Relaxed structures from a DFT study of randomly placed Sn atoms on Si sites in CoSi2 (Fm-3m); 5.8 per 100 lattice sites, or 9% of the Si sites

They can include metastable forms, forms that only their symmetry keeps from distorting, and reference structures, such as a clean host or a free molecule. Many lattices were held, and may come from another functional. Learned potentials proposed many of the starting structures, and made any amorphous part.

A periodic cell (69 Co, 126 Si and 12 Sn atoms), relaxed in PBEsol with the lattice free:
207
Lattice="5.3918 -8.117 8.1268 -10.7626 -8.0928 -2.6987 8.061 -8.0822 -10.7829" pbc="T T T"
Co -2.705 -16.155 -13.44
Si -1.3 -14.878 -12.128
Co -2.696 -13.628 -10.912
Co -0.016 -16.226 -10.727
Co 2.595 -13.569 -10.675
Co 5.423 -10.685 -10.648
Si -1.349 -17.526 -9.367
Si 1.34 -17.541 -9.389
Si -4.037 -14.929 -9.421
Si -1.359 -14.915 -9.407
Si 1.315 -14.899 -9.37
Si 4.012 -14.854 -9.375
Sn -1.3 -12.152 -9.427
Si 1.405 -12.126 -9.394
Si 6.64 -12.119 -9.37
Si 4.002 -9.397 -9.396
Si 6.738 -9.383 -9.358
Si 4.023 -12.134 -9.317
Co 2.684 -10.781 -8.061
Co -2.824 -10.737 -8.057
Co 5.337 -8.07 -8.067
Co 0.017 -18.874 -8.033
Co -2.699 -16.193 -8.042
Co 2.685 -16.203 -8.044
Co -5.464 -13.603 -8.029
Co 0.062 -13.575 -7.979
Co 5.347 -13.48 -8.045
Co 7.984 -10.705 -7.952
Sn -1.246 -9.478 -6.761
Si 4.009 -20.252 -6.682
Si 1.339 -20.228 -6.71
Si -1.349 -17.533 -6.715
Si 1.35 -17.541 -6.703
Si 3.992 -17.493 -6.662
Si -4.045 -14.852 -6.721
Si -1.348 -14.877 -6.709
Si 1.377 -14.868 -6.685
Si 4.016 -14.843 -6.714
Si 6.621 -14.79 -6.665
Si -6.637 -12.257 -6.682
Si -4.027 -12.177 -6.67
Si 1.383 -12.169 -6.711
Si 4.018 -12.123 -6.696
Si 6.675 -12.124 -6.686
Si -4.056 -9.393 -6.726
Si 1.437 -9.435 -6.731
Si 4.036 -9.436 -6.726
Si 6.663 -9.402 -6.679
Si 3.99 -6.744 -6.746
Si -1.315 -12.236 -6.636
Si 9.363 -12.018 -6.585
Co 2.686 -18.882 -5.358
Co 0.006 -16.192 -5.385
Co -2.689 -13.519 -5.376
Co 2.716 -13.503 -5.371
Co 5.344 -10.769 -5.369
Co -2.664 -8.101 -5.399
Co 2.688 -8.097 -5.382
Co 5.337 -16.142 -5.329
Co 7.988 -13.398 -5.276
Co -5.342 -10.86 -5.319
Co 0.099 -10.888 -5.29
Si 1.352 -20.258 -4.11
Si 4.018 -20.239 -4.075
Si -1.378 -17.503 -4.089
Si 1.349 -17.517 -4.051
Si 1.357 -14.854 -4.054
Si -4.039 -14.847 -4.065
Si -1.337 -14.848 -4.054
Si -1.236 -6.774 -4.063
Sn 1.392 -4.027 -4.077
Si 6.656 -20.266 -3.978
Si 4.039 -17.542 -4.033
Si 9.428 -17.465 -3.954
Si 6.703 -17.443 -3.997
Si 4.028 -14.81 -4.007
Si 6.721 -14.828 -3.997
Si 12.122 -14.841 -3.979
Si -6.725 -12.152 -4.01
Si -4.006 -12.172 -4.025
Si -1.341 -12.168 -4.027
Si 1.398 -12.194 -4.009
Si 4.05 -12.153 -4.041
Si 6.675 -12.083 -4.004
Si 9.422 -12.123 -3.985
Si -4.036 -9.531 -4.018
Si -1.333 -9.47 -3.975
Si 1.381 -9.472 -4.035
Si 6.723 -9.452 -4.031
Si -9.42 -9.403 -4.001
Si -6.738 -9.415 -3.987
Si 4.033 -9.433 -4.037
Sn -4.04 -6.8 -3.954
Si 1.355 -6.819 -4.043
Si 4.014 -6.81 -3.999
Si 9.402 -14.816 -3.944
Co -0.063 -18.819 -2.814
Co 5.448 -18.816 -2.716
Co -2.711 -16.164 -2.741
Co 2.695 -16.182 -2.717
Co -5.352 -13.485 -2.715
Co 0.009 -13.528 -2.716
Co 5.382 -13.471 -2.69
Co 10.755 -13.491 -2.681
Co -2.697 -10.807 -2.686
Co 2.738 -10.812 -2.709
Co 8.06 -10.785 -2.689
Co -8.042 -10.741 -2.74
Co 0.022 -8.125 -2.694
Co 5.395 -8.117 -2.696
Co 8.08 -16.167 -2.649
Co -5.471 -8.177 -2.566
Co 2.731 -5.47 -2.605
Co -2.453 -5.438 -2.595
Si -1.337 -17.491 -1.47
Sn 1.235 -20.289 -1.371
Si 1.34 -17.478 -1.377
Si 4.05 -17.452 -1.411
Si -4.06 -14.868 -1.403
Si -1.367 -14.842 -1.381
Si 1.373 -14.828 -1.387
Si 4.077 -14.849 -1.372
Si 6.743 -14.798 -1.369
Si -1.372 -12.202 -1.448
Si 1.397 -12.189 -1.417
Si 6.749 -12.153 -1.365
Si -6.627 -12.118 -1.374
Si 4.055 -12.141 -1.361
Si 9.399 -12.143 -1.36
Si -1.358 -9.452 -1.351
Si 4.061 -9.459 -1.37
Si 1.407 -9.438 -1.438
Si 6.728 -9.438 -1.364
Si 4.106 -6.749 -1.352
Si 6.78 -17.552 -1.328
Si 12.043 -14.873 -1.333
Si 9.436 -14.846 -1.316
Si -4.046 -12.129 -1.348
Si -6.764 -9.492 -1.276
Si -4.042 -9.486 -1.319
Si -9.438 -9.377 -1.316
Si -1.321 -6.861 -1.301
Si -6.769 -6.77 -1.293
Si 1.334 -6.772 -1.342
Si 1.346 -4.058 -1.322
Sn -4.04 -4.041 -1.262
Si -1.255 -3.975 -1.267
Si -4.073 -6.84 -1.21
Co 0.035 -10.838 -0.212
Co 0.039 -16.119 -0.079
Co 5.488 -16.141 -0.067
Co -2.805 -13.56 -0.078
Co 2.74 -13.523 -0.052
Co 2.782 -8.048 -0.067
Co 8.091 -13.515 -0.019
Co -5.382 -10.795 0.036
Co 5.399 -10.802 -0.049
Co -2.715 -8.137 0.027
Co -0.077 -5.473 -0.01
Si 1.421 -12.241 1.23
Si 6.701 -12.182 1.237
Si -1.411 -14.858 1.307
Si 1.385 -14.874 1.29
Si 6.778 -14.874 1.343
Si 4.038 -14.823 1.32
Si 4.099 -12.18 1.304
Si 9.331 -12.177 1.328
Sn -1.392 -12.096 1.323
Si 4.145 -9.423 1.299
Si 6.721 -9.417 1.284
Si 1.378 -6.755 1.279
Si 4.096 -6.758 1.321
Sn -1.364 -17.583 1.354
Si -4.047 -14.83 1.377
Si -4.132 -12.157 1.378
Si -6.706 -12.133 1.412
Si -4.076 -9.451 1.381
Sn 1.337 -9.474 1.36
Si -1.47 -9.372 1.411
Si -1.404 -6.737 1.375
Sn 1.342 -4.038 1.431
Co 8.044 -10.766 2.487
Co -0.066 -13.611 2.647
Co 5.379 -13.589 2.628
Co 2.925 -10.798 2.68
Co -0.157 -8.079 2.743
Co 5.403 -8.091 2.684
Co 2.917 -5.409 2.706
Co -2.776 -16.141 2.783
Co -5.375 -13.498 2.766
Co -2.805 -10.742 2.803
Sn 1.345 -12.092 4
Si -1.42 -14.878 4.105
Si -4.068 -14.833 4.122
Si 4.102 -12.18 4.093
Si -1.458 -12.128 4.149
Si -1.429 -9.408 4.099
Si 4.075 -9.432 4.086
Si 6.642 -9.361 4.084
Si 4.145 -6.78 4.105
Sn 1.364 -6.692 4.079
Si 1.342 -9.402 4.172
Co -0.126 -10.679 5.444
Co -2.686 -13.532 5.457
Co 5.364 -10.721 5.516
Co 2.778 -8.154 5.503
Si 4.052 -9.441 6.864

A periodic cell (69 Co, 126 Si and 12 Sn atoms), relaxed in PBEsol with the lattice free:
207
Lattice="8.0883 8.0816 -5.4154 -10.768 8.0739 -2.6947 -0.0074 8.0827 13.5293" pbc="T T T"
Si -4.032 14.8 -6.721
Si -1.375 14.862 -6.701
Co -2.687 13.472 -5.386
Co 8.045 8.109 -5.35
Co -0.089 10.707 -5.322
Si 1.237 9.342 -4.142
Sn 4.017 9.43 -4.053
Si 4.09 12.235 -4.077
Si -1.323 14.826 -4.089
Si 4.029 6.645 -4.028
Si -4.017 9.442 -4.022
Si -1.395 9.391 -4.01
Si 6.78 9.438 -4.028
Si -6.689 9.467 -3.983
Si -6.733 12.109 -4.01
Si -4.011 12.123 -4.033
Si -1.358 12.132 -4.016
Si 1.337 12.17 -3.993
Si -4.016 14.761 -4.02
Si 1.349 14.852 -4.048
Co -0.082 7.978 -2.752
Co -2.659 16.129 -2.759
Co 2.688 5.354 -2.674
Co -5.322 8.121 -2.673
Co -8.077 10.772 -2.667
Co -2.681 10.784 -2.691
Co 2.723 10.987 -2.689
Co -5.349 13.418 -2.683
Co -0.014 13.508 -2.732
Co 5.44 7.995 -2.632
Si -3.963 17.492 -1.494
Si -1.359 4.078 -1.352
Si 1.299 6.624 -1.364
Si 4.059 6.673 -1.362
Sn 1.351 9.44 -1.401
Si 4.124 9.421 -1.351
Si 6.768 9.419 -1.385
Si -1.339 12.144 -1.384
Si 4.074 12.207 -1.363
Si -3.985 14.786 -1.385
Si -1.347 14.809 -1.382
Si 1.349 14.847 -1.4
Si -1.337 17.477 -1.392
Si 1.342 4.026 -1.325
Si -3.987 4.063 -1.323
Si -1.37 6.725 -1.334
Si -4.011 6.756 -1.342
Si -6.68 6.867 -1.293
Si -9.423 9.44 -1.312
Si -6.716 9.442 -1.34
Si -4.014 9.448 -1.337
Si -1.412 9.424 -1.348
Si -6.711 12.074 -1.341
Si -4.017 12.103 -1.342
Si 1.305 12.235 -1.339
Co 5.449 10.852 -0.113
Co 2.684 13.521 -0.051
Co -0.002 16.144 -0.06
Co -2.774 18.745 -0.092
Co -2.628 2.748 -0.041
Co -0.037 5.357 0
Co 2.671 7.906 -0.006
Co -8.074 8.12 0.016
Co -2.693 8.095 0.002
Co -5.36 10.752 -0.008
Co -0.077 10.86 0.042
Co -2.653 13.454 -0.035
Co -5.137 16.189 0.001
Co -5.316 5.505 0.074
Si 4.024 6.594 1.247
Si 1.293 4.003 1.324
Si -1.376 6.712 1.303
Si 1.297 6.674 1.343
Si -9.428 9.419 1.347
Si -6.712 9.422 1.347
Si -1.379 9.44 1.338
Si 1.244 9.423 1.308
Si -6.716 12.013 1.348
Si -3.97 12.071 1.28
Si 6.726 12.123 1.321
Si 1.319 12.197 1.313
Si 4.06 12.228 1.262
Sn -6.703 14.803 1.255
Si -1.328 14.807 1.315
Si 1.301 14.788 1.295
Si 4.041 14.822 1.305
Si -1.316 17.393 1.323
Si 1.376 17.434 1.293
Sn -1.379 20.12 1.343
Si -1.351 4.046 1.372
Si -4.005 6.797 1.387
Si -4.033 9.427 1.353
Sn 4.041 9.429 1.367
Si -9.433 12.078 1.351
Si -1.367 12.142 1.378
Si -3.906 14.767 1.364
Si -3.988 17.525 1.414
Co 2.615 5.277 2.634
Co -0.087 8.013 2.62
Co 2.623 16.038 2.622
Co -0.009 2.695 2.711
Co -2.672 5.427 2.703
Co -5.381 8.104 2.701
Co -8.08 10.729 2.688
Co -2.69 10.769 2.698
Co 2.692 11.005 2.667
Co -5.213 13.302 2.675
Co -0.033 13.497 2.691
Co 5.38 13.481 2.652
Co -2.648 16.155 2.707
Co 0.133 18.688 2.725
Co -5.34 18.899 2.715
Co -2.845 21.655 2.734
Si -1.327 4.075 4.008
Si 1.258 6.655 4.017
Si -4.041 6.757 4.035
Si -6.735 9.407 4.048
Si -4.036 9.419 4.03
Sn 1.309 9.487 3.998
Si -6.709 12.013 4.027
Si -9.454 12.064 3.955
Si -1.366 12.142 4.033
Si 6.654 12.136 4.001
Si 4.041 14.726 4.05
Si 6.684 14.83 3.99
Si -3.981 17.54 4.012
Si -1.364 6.74 4.056
Si -1.431 9.428 4.057
Si 4.121 9.53 4.12
Si -3.987 12.071 4.102
Si 1.308 12.242 4.07
Si 4.051 12.163 4.067
Sn -6.627 14.809 4.058
Si -3.915 14.811 4.055
Si -1.331 14.793 4.075
Si 1.327 14.805 4.065
Si -1.343 17.415 4.105
Si 1.308 17.406 4.115
Si -6.686 17.618 4.086
Si -4.099 20.207 4.123
Sn -1.313 20.204 4.162
Co -8.132 13.38 5.313
Co -0.018 5.369 5.39
Co -2.7 8.07 5.392
Co -5.363 10.733 5.394
Co -2.679 13.464 5.417
Co 2.696 13.479 5.417
Co -5.208 16.308 5.445
Co 2.66 8.175 5.475
Co -0.088 10.879 5.456
Co -0.02 16.108 5.455
Co 5.46 16.066 5.485
Co -2.757 18.767 5.517
Co 2.701 18.809 5.471
Co -0.008 21.787 5.46
Si -1.375 6.713 6.711
Si 1.276 6.737 6.722
Si -4.035 9.401 6.682
Si -1.367 9.436 6.726
Si -4.011 12.105 6.743
Si 4.066 12.177 6.744
Si 1.309 9.494 6.762
Si -6.636 12.002 6.777
Si -1.354 12.174 6.78
Si 1.338 12.15 6.763
Si -9.538 14.788 6.754
Si -3.951 14.801 6.787
Si -1.358 14.801 6.802
Si 1.318 14.755 6.761
Si 4.042 14.788 6.786
Si 1.317 17.421 6.782
Si -1.357 17.451 6.808
Si 4.063 17.461 6.773
Si -6.617 17.62 6.775
Si -4.059 20.199 6.817
Sn 1.31 20.243 6.811
Sn -6.744 14.82 6.862
Si 6.713 14.819 6.882
Si -4.013 17.528 6.913
Si -1.452 20.161 6.9
Co -0.08 8.045 8.034
Co -2.626 10.826 8.056
Co 2.763 10.887 8.069
Co -0.015 13.458 8.131
Co 2.622 16.048 8.081
Co -5.282 13.385 8.187
Co 5.379 13.462 8.172
Co -2.699 16.138 8.171
Co -5.38 18.885 8.195
Co -8.068 16.193 8.36
Sn -4.04 9.372 9.423
Si -6.622 12.062 9.429
Si -1.344 9.427 9.488
Sn 1.379 9.444 9.491
Si -3.987 12.137 9.527
Si -1.358 12.136 9.482
Si 4.045 12.137 9.52
Si 1.33 12.191 9.484
Si -4.031 14.824 9.509
Si -1.379 14.762 9.465
Si 1.325 14.77 9.491
Si -9.521 14.916 9.509
Si -6.642 14.823 9.598
Co -2.707 13.477 10.846
Co -0.075 10.843 10.893
Si -1.357 9.427 12.192
Si 1.288 9.472 12.3

A periodic cell (69 Co, 126 Si and 12 Sn atoms), relaxed in PBEsol with the lattice free:
207
Lattice="10.7996 -2.711 8.0811 2.6872 13.4804 -0.0078 -5.4012 2.6937 13.4649" pbc="T T T"
Si 1.317 1.452 1.279
Si 1.348 4.004 1.352
Sn 1.321 6.736 1.359
Si 1.318 9.481 1.365
Sn 4.038 12.134 1.442
Co 2.905 0.016 2.733
Co -0.083 2.781 2.655
Co 5.386 8.064 2.733
Co 2.747 5.338 2.775
Co 2.584 10.7 2.782
Sn 1.35 1.353 4.049
Si 6.739 6.712 4.03
Si 4.027 9.404 4.047
Si 6.751 9.414 3.989
Si -1.42 1.368 4.059
Si 4.138 1.393 4.115
Si 1.339 4.105 4.071
Si 4.024 4.056 4.125
Si 1.307 6.728 4.113
Si 4.048 6.721 4.061
Si 1.281 9.397 4.069
Si 1.29 12.131 4.059
Si 3.937 12.06 4.142
Si 6.789 12.119 4.061
Co 8.167 8.002 5.333
Co 5.355 10.843 5.315
Co 5.42 0.002 5.423
Co 8.076 2.683 5.37
Co -0.037 5.373 5.39
Co 5.403 5.384 5.391
Co 2.675 8.056 5.363
Co -0.029 10.78 5.392
Co 2.741 2.753 5.51
Co 2.593 13.44 5.454
Si 1.331 9.426 6.643
Si 9.397 1.328 6.709
Si -1.38 1.361 6.735
Si 6.748 1.356 6.746
Si -1.379 4.046 6.724
Si 1.311 4.05 6.721
Si 6.752 4.015 6.717
Si 9.431 3.959 6.726
Si 6.785 6.636 6.651
Si -1.394 6.711 6.686
Si 1.343 6.696 6.715
Si 3.99 6.687 6.685
Si 9.464 6.696 6.728
Si 3.951 9.441 6.676
Sn 6.733 9.416 6.746
Si 1.295 12.112 6.734
Si 4.068 12.168 6.714
Si 6.76 12.19 6.738
Si 6.751 -1.346 6.751
Si 1.338 1.341 6.816
Si 4.069 1.356 6.753
Si 4.093 4.055 6.768
Si 9.478 9.388 6.768
Co 10.731 2.594 8.024
Co 8.162 5.306 8.021
Co -0.047 8.001 7.969
Co 5.187 8.032 8.032
Co 2.747 10.854 7.993
Co -0.029 13.473 8.044
Co 10.674 -2.575 8.116
Co 2.732 0.004 8.078
Co 8.056 0.028 8.084
Co -0.028 2.705 8.054
Co 5.424 2.691 8.071
Co 2.69 5.357 8.056
Co 10.775 8.054 8.098
Co 8.173 10.843 8.149
Si 1.342 4.016 9.318
Si 4.07 12.13 9.337
Si 1.346 1.345 9.387
Si 4.106 1.32 9.393
Si 6.738 1.341 9.44
Si -1.376 1.374 9.367
Si 9.395 1.355 9.416
Si 4.059 4.02 9.399
Si 6.746 3.96 9.43
Si 9.365 3.997 9.435
Si -1.339 4.1 9.354
Si 1.343 6.668 9.39
Si 3.96 6.67 9.444
Sn 6.741 6.746 9.409
Si 9.495 6.712 9.442
Si -1.4 6.765 9.361
Si -1.409 9.409 9.385
Sn 1.356 9.414 9.403
Si 4.109 9.437 9.417
Si 12.055 9.436 9.444
Si -1.315 12.127 9.392
Si 1.323 12.186 9.376
Si 6.762 12.161 9.428
Si 6.775 -1.323 9.465
Si 9.378 -1.299 9.463
Si 9.47 9.44 9.452
Si 6.839 9.503 9.502
Co 2.636 13.522 10.647
Co 2.775 2.61 10.673
Co -2.631 2.784 10.672
Co -0.087 5.488 10.681
Co 5.468 10.728 10.712
Co 5.417 0.005 10.782
Co 8.08 2.671 10.791
Co 5.362 5.297 10.813
Co 2.764 8.019 10.838
Co -2.689 8.092 10.757
Co 8.171 8.14 10.844
Co -0.079 10.813 10.791
Co 10.792 10.796 10.794
Co 10.687 5.399 10.866
Sn 1.362 4.076 12.022
Si 1.366 1.34 12.084
Si 4.076 1.346 12.099
Si 6.746 1.338 12.132
Si 9.418 1.345 12.128
Si 4.109 4.004 12.137
Si 6.749 4.008 12.121
Si 9.408 3.998 12.141
Si -4.047 4.149 12.106
Si -1.413 4.074 12.096
Si 4.133 6.734 12.112
Si -1.365 6.759 12.1
Si 1.324 6.824 12.126
Si -1.369 9.429 12.114
Si 4.071 9.353 12.129
Si 6.765 9.439 12.127
Si 9.472 9.452 12.146
Si -1.373 12.097 12.105
Si 1.292 12.093 12.074
Sn 4.028 12.105 12.103
Si 6.816 12.137 12.112
Si 9.441 12.141 12.112
Si 1.388 14.788 12.051
Sn -1.334 14.875 12.093
Si 6.756 6.722 12.178
Si 9.408 6.738 12.16
Si 1.315 9.427 12.177
Co -0.109 2.594 13.434
Co -2.669 10.83 13.414
Co 8.113 10.789 13.447
Co 8.094 0.002 13.463
Co 5.408 2.683 13.468
Co -2.677 5.426 13.469
Co 8.07 5.35 13.451
Co 2.822 5.526 13.465
Co -0.046 8.089 13.465
Co 5.433 8.09 13.472
Co 2.629 10.686 13.532
Co 0.108 13.346 13.493
Co 5.454 13.544 13.497
Si 6.777 9.437 14.72
Si 1.358 1.284 14.828
Si 6.754 1.337 14.787
Si 4.084 1.361 14.774
Si 4.115 4.046 14.81
Si 6.736 4.037 14.8
Si -1.408 4.074 14.799
Sn 1.319 4.087 14.846
Si 6.747 6.702 14.794
Si 9.456 6.664 14.757
Si -1.362 6.761 14.826
Si 1.332 6.826 14.807
Si 4.097 6.772 14.838
Si -1.31 9.423 14.831
Si 4.038 9.395 14.799
Si 9.439 9.424 14.783
Si -1.356 12.046 14.839
Si 4.02 12.137 14.847
Si 6.753 12.124 14.775
Si 9.47 12.103 14.76
Si 1.426 14.764 14.833
Si 1.315 9.407 14.852
Si 1.367 12.073 14.859
Co 8.172 7.987 16.044
Co 5.476 -0.077 16.077
Co 8.069 2.703 16.114
Co 5.342 10.816 16.051
Co 2.706 2.69 16.176
Co 5.406 5.386 16.15
Co -0.077 5.504 16.241
Co 2.694 8.065 16.155
Co 2.713 13.449 16.187
Si 9.449 12.108 17.412
Si 1.3 1.334 17.535
Sn 4.095 1.312 17.546
Si 6.827 1.362 17.469
Si 6.757 4.033 17.489
Si 4.06 4.108 17.508
Si 6.753 6.633 17.483
Si 4.02 6.708 17.489
Si 1.352 6.752 17.52
Sn 6.716 9.348 17.451
Si 3.994 9.39 17.466
Si 4.05 12.09 17.501
Si 6.722 12.095 17.471
Si 1.34 4.04 17.582
Co 8.064 10.769 18.835
Co 5.467 2.787 18.912
Co 5.323 7.97 18.898
Co 5.315 13.403 18.913
Si 6.743 6.7 20.132
Si 6.793 4.072 20.214
Si 6.718 9.415 20.248
Si 6.673 12.11 20.22
Si 3.998 1.39 20.27
